Simulation summary

## monoclinic hafnia (space group #14), Hf-site Nb adjacent to O-site C, charge +2, spin 1/2, on the O site with 3 Hf at a mean 2.08 Å, about C1 symmetry, nucleus: Hf with 7 O at 2.04 to 2.29 Å, 3.06 Å from the atom with the most spin
DFT-HSE06 results
remark: hardly checked against measurements for such a metal; the isotropic part lacks core polarization
isotropic ¹⁷⁷Hf hyperfine coupling a: 15.9 MHz
axial ¹⁷⁷Hf hyperfine coupling b (A∥ = a + 2b): 1.08 MHz